Compound; Symmetry; System; Theory; Remark; Result
rearranged form of amorphous InGaZnO4 with OH, then modified (added HCl: 1.7 per nm²); -; recoil ejection of Cl from the surface, kick along the outward normal to the Cl atom, which has 1 Cl-Ga bond to the surface and is outermost, 1.16 nm² cell at 0 K; r²SCAN; a learned potential made the glass; "Cl–Ga distance (bond to the surface, before recoil) 2.18 Å; QTAIM charge of the kicked Cl atom prior to the kick -0.61 e; average Bader charge on the bonded Ga neighbours prior to recoil 1.85 e"
luzonite Ga0.75Al0.25As; P-43m; Cr(i) defect, ordered phase of the alloy; DD-RSH-CAM; -; "d_min(Cr–Ga), q = +2 2.67 Å; d_min(Cr–As), q = +1 2.54 Å; d_min(Cr–As), q = 0 2.56 Å"
CH3N(CH3)CH2CH2N adsorbed on the Al-terminated Ni2Al3(10-11) surface; -; -; RPBE//rev-vdW-DF2; the same calculation in rev-vdW-DF2 missed its lab check; formation energy E_f with respect to gaseous CH4, NH3 and H2 3.95 eV
gallium phosphide; -; nearest-neighbor Si(Ga)–Vac(P) pair, charge +1, spin 1/2, about Cs symmetry, nucleus: Ga with 3 P at 2.38 to 2.44 Å, 3.65 Å from the atom with the most spin, mean of 2 alike; HSE; "this charge is never the stable one; the isotropic part lacks core polarization"; "isotropic hf interaction constant a of ⁶⁹Ga 387 MHz; dipolar hyperfine coupling T(⁶⁹Ga) (A∥ = A_iso + 2T) 16.8 MHz"
Hf(NEtMe)4 adsorbed on hydroxylated rutile SnO2(110), with 4.7 terminal OH and 4.7 bridging OH per nm²; -; coverage 0.58 per nm², reacted: HfC12H33N4 (with H from the surface, on O); RPBE-D3//r2SCAN+rVV10; "not checked against measurements; depends on the slab's thickness; other products may be lower"; reactive adsorption energy from the gas (negative if exothermic) -2.04 eV
indium phosphide; F-43m; periodically ordered alloy containing 1 Sb_P per 8 P lattice sites, electrically neutral F-43m cell of In8P7Sb, tensile test along [111], fully relaxed apart from the imposed strain; RPBE; -; "true stress at 14% elongation 8.17 GPa; true stress at 14.5% elongation 8.16 GPa; true stress at 15% elongation 8.10 GPa; true stress at 15.6% elongation 7.99 GPa; true stress at 16.2% elongation 7.66 GPa; true stress at 17.5% elongation 6.49 GPa"
a-In-Zn-O (cation ratio In:Zn = 2:1); -; "O atom (bonded to 3 In and 1 Zn; 3.07 Å from the defect) at an O vacancy (charge +2; the missing O was bonded to 3 In; nearest metals In at 2.1 Å, In at 2.5 Å, In at 2.8 Å, Zn at 3.0 Å and Zn at 3.3 Å)"; HSE06 on r2SCAN geometries; "such values missed their lab check; a learned potential made the glass; includes a lasting rearrangement of the glass"; ¹⁷O C_Q 5.35 MHz
amorphous InGaZnO_x (In/Ga/Zn molar ratio 5/1/6); -; "O atom (bonded to 2 In and 1 Zn; 3.96 Å from the defect) at an O vacancy (charge 0; the missing O was bonded to 2 In and 2 Zn; nearest metals In at 1.8 Å, In at 1.9 Å, Zn at 2.0 Å, Zn at 2.6 Å and Ga at 3.7 Å)"; LAK on r2SCAN geometries; "such values missed their lab check; a learned potential made the glass"; ¹⁷O C_Q 4.55 MHz
fluorinated monoclinic ZrO2(-111), with 18.0 F per nm²; -; "reaction Zr(CH3)2* + 2 F* → Zr vacancy + ZrF2(CH3)2(g) at a top Zr atom (originally bonded to 6 F; already out on the surface, 6.4 Å from its lattice site), in a rebuilt form of the surface, 1.33 nm² cell"; ωB97M-V//r2SCAN+rVV10; "not checked against measurements; includes a rearrangement of the surface; the surface has many rebuilt forms, and lower ones may exist; the surface is metastable, as it has a lower form"; ΔE_des of the etch product 2.26 eV
clean Mo(110); -; "Br atom (bonded to Ti, and to 2 Mo of the surface; one of 2 alike) of intact adsorbed TiBr4, adsorbate coverage of 0.89 per nm²"; r2SCAN on r2SCAN+rVV10 geometries; "partly dissociated, with a bond stretched by over 18%; at best metastable, as a reacted form is lower"; "initial-state Bader charge of Br (no core hole) -0.63 e; Bader charge on core-ionised Br, counting the hole's positive charge -0.08 e; Bader electrons gained by the adsorbate upon core-hole creation (overestimates the charge transfer) 0.62"
gaseous AlCl3(NH3); -; name: amminetrichloroaluminium; binary-encounter-Bethe (BEB) theory on G0W0 levels//ωB97X-D3(BJ); not checked against measurements; "12 eV total electron ionisation (EI) cross-section 0.189 Å²; 15 eV total electron ionisation (EI) cross-section 2.49 Å²; 20 eV total electron ionisation (EI) cross-section 6.34 Å²; 30 eV total electron ionisation (EI) cross-section 11.6 Å²; 50 eV total electron ionisation (EI) cross-section 15.5 Å²; 70 eV total electron ionisation (EI) cross-section 16.1 Å²"
Cl diffusion along the coincidence interface of Cu(001) with TiN(001); -; matched at 13:9 surface cells, rotated by 33.7°, TiN strained by 1.5% and 1.5%; RPBE; "the same calculation in r2SCAN missed its lab check; an idealized interface"; "total activation energy for diffusion along [110] 0.64 eV; total activation energy for diffusion along [-110] 0.64 eV"
hydroxylated wurtzite ZnO(0001), with 5.6 bridging OH per nm²; -; "C atom (in C4H10Al; bonded to 2 H, C and Al; C-C 1.54 Å, C-Al 1.97 Å) of reacted AlEt3 (split into C4H10Al (on O) and C2H5 (on Zn)), coverage 0.92 per nm²"; HSE06 ΔSCF on r2SCAN+rVV10 geometries; "its lab check passed, but had no case like this; the slab has an unscreened polarization field; the slab's own field lowers the top's lines by roughly 0.2 eV against the substrate's; other products may be lower"; C 1s binding energy (referenced to the vacuum level of the adsorbate-free surface, calibrated to one measured line) 286.69 eV
Zr; P63/mmc; interstitial C, under 1 bar each of CH4 and H2, if no compound forms; r²SCAN; "this method missed its lab check on heats of solution; beyond the dilute limit, so only a formal value"; "base-10 logarithm of the solid solubility of carbon at 100 °C in atoms per matrix atom 19.3; base-10 logarithm of the solid solubility of carbon at 400 °C in atoms per matrix atom 13.1; base-10 logarithm of the solid solubility of carbon at 800 °C in atoms per matrix atom 10.4"
ZrCl4 adsorbed on the bare (0001) facet of Re; -; molecular adsorption, coverage 0.95 nm⁻²; rev-vdW-DF2; the same calculation in r2SCAN+rVV10 missed its lab check; adsorption energy E_ads (negative = exothermic) -2.48 eV
amorphous InGaZnO_x (In/Ga/Zn molar ratio 4/1/1); -; "O atom (bonded to 2 In, 1 Ga and 1 Zn; 3.93 Å from the defect) at interstitial H (charge +1; as a hydroxyl; nearest metals In at 2.5 Å, Zn at 2.5 Å, In at 2.6 Å, In at 2.8 Å and In at 3.0 Å)"; HSE06 on r2SCAN geometries; "such values missed their lab check; a learned potential made the glass"; ¹⁷O C_Q 2.46 MHz
chromium-doped GaN, rocksalt phase, doping level 25% of cation sites; -; fully relaxed Ga36Cr12N48 supercell, one special quasi-random structure; r2SCAN+rVV10; an electronic state is unsure; "effective CN of Ga 6.0; mean Ga bond length 2.102 Å; effective CN of Cr 6.0; mean Cr bond length 2.098 Å; effective CN of N 6.0; mean N bond length 2.101 Å"
the reaction CHCCCH* → CHCCC* + H* on Al/Ru-terminated RuAl(110); -; -; rev-vdW-DF2; this method missed its lab check; "activation energy (E_a) relative to the adsorbed reactant state 0.86 eV; transition-state level on the energy profile, with the gas-phase reactant as zero -3.28 eV"
hexagonal lanthanum oxide; P-3m1; nearest-neighbor Y(La)–Vac(O) pair, charge -1, spin 1/2, on the O site with 6 La at a mean 2.73 Å, about C1 symmetry, nucleus: La with 7 O at 2.31 to 2.76 Å, 6.74 Å from the atom with the most spin; PBEsol on HSE06 geometries; "this charge is never the stable one; the defect's images may have set the spin's place; the isotropic part lacks core polarization"; "¹³⁹La isotropic hyperfine coupling constant 17.8 MHz; anisotropic ¹³⁹La hyperfine coupling constant b (A∥ = a + 2b) -0.31 MHz"
amorphous InGaZnO_x (In/Ga/Zn molar ratio 1/4/1); -; "Ga atom (bonded to 6 O; 3.91 Å from the defect) at interstitial H (charge +1; as a hydroxyl; nearest metals Ga at 2.4 Å, In at 2.7 Å, Ga at 3.0 Å, Zn at 3.1 Å and Ga at 3.4 Å)"; r²SCAN; "such values missed their lab check; a learned potential made the glass"; "⁷¹Ga C_Q 17.2 MHz; quadrupolar asymmetry parameter η_Q 0.70"
zircon-type ZrSiO4; -; nearest-neighbor F(O)–Vac(O) pair, charge 0, spin 1/2, about Cs symmetry, nucleus: Zr with 6 O at 2.11 to 2.27 Å and 1 F at 2.28 Å, 3.07 Å from the atom with the most spin; DD-PBE0 on HSE06 geometries; "not checked against measurements; this charge is never the stable one"; e²qQ/h (⁹¹Zr) -30.8 MHz
a free-standing (110) film of 6 cation layers cut from rutile (P42/mnm) TiO2; -; 2×1 cell, bare, doped with 2 Sm for Ti and 1 O vacancy per 38 Å² cell, dopants in the second cation layer; r2SCAN on r2SCAN+rVV10 geometries; not checked against measurements; "solution energy (taking up bixbyite Sm2O3 and giving off rutile TiO2) 0.442 eV per Sm; vacuum-level step change ΔΔE_vac (doped minus undoped, dopant side minus opposite side) 0.29 eV"
Ag atom dissolved interstitially in amorphous Si4O5N2; -; charge +2 e, most stable site in each amorphous cell, cell-averaged; r²SCAN; "this method missed its lab check; a learned potential made the glass; charge or spin leaves the guest in some cells"; first-neighbour distance of the Ag atom 2.21 Å
α-Ga2O3 (R-3c) with Ti on 1.56% of the Ga sites (6.5×10²⁰ cm⁻³); -; periodic array of neutral dopants, at the undoped r2SCAN lattice, site symmetry 1, no spin-orbit coupling; TASK on r2SCAN geometries; "not checked against measurements; another form is close in energy, and other methods may prefer it"; "mean energy of the lowest majority-spin Ti d level in the conduction band above the valence band edge 5.13 eV; minimum energy of the lowest spin-majority Ti d level in the CB, measured from the valence band maximum 5.07 eV; maximum energy of the lowest majority-spin Ti d-like conduction-band resonance above E_VBM 5.22 eV; lowest majority-spin Ti d-level occupancy in the CB 0.0 %; Ti-projected weight of the lowest spin-majority Ti d state in the conduction band 71 %"
GaN(0001):F (3 F per 4 top Ga) + 3.8 HF nm⁻²; -; removal of one surface atom as NH3(g), in-plane supercell area: 1.05 nm2; HSE06//r2SCAN+rVV10; "not checked against measurements; a rebuilt layer, which a real surface needn't reach; an upper bound; the polar slab has an unscreened field"; E_rem, lowest value among the sites found, any ligands sourced from the surface 1.99 eV
zinc on the hafnium site near the interface of a-HfO2 on a-InGaZnO4; -; at a depth of 0.5 Å in amorphous HfO2 from interface 2, 8-fold coordinated by O; HSE; one site in one model; "net magnetic moment (spin only) in charge state +1 1 Bohr magnetons; nearest-neighbour distance of the Zn atom (Zn–O), q = +1 1.998 Å; IAO atomic charge of Zn for the defect in charge state +1 1.52 e; largest atomic Hirshfeld spin population, on O, charge state +1 0.47 Bohr magnetons"
bare monoclinic HfO2(-111); -; "band of the rock of CH3 bonded to Si (mixed with the antisymmetric Si-C stretch of CH3 bonded to Si; the 3rd highest in wavenumber of 3 such; 3 modes per cell) at the reacting site after the step SiMe3Cl → SiMe3* + Cl*, 1.3 nm² cell"; rev-vdW-DF2; "not checked against measurements; the product may have lower forms"; infrared intensity per cell for polarization perpendicular to the surface 0.9 km/mol
diffusion of the pair of substitutional S and a vacancy on Al sites along the coincidence interface of Al3Sc(111) with O-terminated α-quartz SiO2(0001); -; periodic interface cell with 3:4 surface cells, 30° between the lattices, SiO2 strain 1.7% × 1.7%; r²SCAN; "this method missed its lab check; an idealized interface; a lower structure may exist"; segregation energy relative to the same defect in bulk Al3Sc (negative = favourable) -4.16 eV
C-type scandium oxide; -; nearest-neighbor N(O)–Zr(Sc) pair, charge state -2, at the Sc site coordinated by 6 O at 2.08–2.16 Å; r²SCAN; -; "O Bader charge (one atom, 3.8 Å from the defect center) -1.38 e; Sc Bader charge (one atom, 4.0 Å from the defect center) 2.06 e; O Bader charge (one atom, 4.1 Å from the defect center) -1.39 e; Sc Bader charge (one atom, 4.4 Å from the defect center) 1.96 e"
a-In-Zn-O (cation ratio In:Zn = 1:5); -; "O atom (bonded to 1 In and 3 Zn; 3.62 Å from the defect) at an O vacancy with one H 2.7 Å away (charge -1; as H on metal; the missing O was bonded to 4 Zn; the metals nearest to the vacant site are Zn at 1.6 Å, Zn at 1.7 Å, Zn at 1.7 Å, Zn at 2.8 Å and Zn at 3.1 Å)"; r²SCAN; "not checked against measurements; a learned potential made the glass; metals trap two of the electrons, and in HSE06 such forms are almost never as stable as charge +1; without the cell's charged background, about 0.2 eV higher per unit of positive charge; with the core hole its sign may differ"; "O 1s binding energy shift without final-state effects, relative to the O average in the defect-free film -0.07 eV; initial-state chemical shift of the O 1s XPS binding energy from the same atom's defect-free value 0.04 eV"
(2×1)-reconstructed Si(100) surface with each dimer atom capped by one F; -; "C atom (in C2H8NSi; bonded to 3 H and N; one of 2 alike) of reacted SiH3(NMe2) (split into C2H8FNSi (with F from the slab, with no bond to the surface) and H (on Si)), adsorbate coverage of 0.85 per nm²"; HSE06 ΔSCF on r2SCAN+rVV10 geometries; "not checked against measurements; other products may be lower"; core-level C 1s binding-energy shift (relative to C bonded to 3 H and N in gaseous SiH3(NMe2)) -0.11 eV
bare (010) surface of NiSi (space group Pnma, b < a and b < c); -; "I atom (bonded to Ti, and to Ni of the surface; one of 2 alike) of intact adsorbed TiI4, adsorbate coverage of 0.89 per nm²"; r2SCAN ΔSCF on r2SCAN+rVV10 geometries; "its lab check passed, but had no case like this; the thin slab distorts; the surface is metastable, as it has a lower form; partly dissociated, with a bond stretched by over 18%; at best metastable, as a reacted form is lower"; I 3d5/2 core-level binding energy relative to E_F (calibrated against one experimental peak) 619.08 eV